Task: estimate the r²SCAN+rVV10 result for the reaction La-O + NH3 → La-NH2 + H-O of one molecule with one La-O bond in vitreous LaAlO3 (at one 2.45 Å bond picked as typical, with the attacked La bonded to 6 O, and the leaving O to 1 Al and 3 La at angles of 99°, 112° and 121° to the bond, with the molecule beside it, before it reacts) (remark: a learned potential made the glass; other bonds change too).
Answer: Bader charge on the attacked La atom 2.15 e, partial charge (Bader) on the leaving O -1.52 e, Bader charge q of the N from the incoming molecule -1.43 e and Bader charge on the transferred H atom 0.38 e